With r²SCAN+rVV10//rev-vdW-DF2, we obtain for an adlayer of CN on Al-terminated NiAl(100) (1.0 nm² cell) (remark: not checked against measurements) a mean formation energy per adsorbate (9.0 per nm², against CH4(g), NH3(g) and H2(g)) of 2.43 eV.
With r²SCAN+rVV10//rev-vdW-DF2, we obtain for an adlayer of atomic C on Ir(100) (1.19 nm² cell) (remark: the surface itself rearranges; a forced packing, past saturation) a mean formation energy per adsorbate (15.9 per nm², against CH4(g) and H2(g)) of 2.19 eV.